Simulation summary

Task: estimate the MS2 result for cubic LiZrRhPb in F-43m, cubic.
Answer: calculated electronic band gap 1.27 eV

Task: estimate the PBEsol+SOC result for trigonal BaCd2O3 in P-3m1, trigonal (on the lattice of SrCd2O3).
Answer: calculated electronic band gap 0.98 eV

Task: estimate the HSEsol result for rhombohedral Pt3Cu2 in R-3m, rhombohedral.
Answer: calculated electronic band gap 0.00 eV

Q: What does M06-2X give for monoclinic Cu2CdSnS2Se2 in C2, monoclinic (-0.75% biaxial strain in the (001) plane)?
A: The calculated electronic band gap is 3.69 eV.